First-principles data

## rhombohedral Li2MnTeO6 [No. 146]
DFT (r2SCAN) results
computed largest spacing between adjacent energy levels near the Fermi level: 1.748 eV
computed E_gap (HOMO-LUMO): 1.748 eV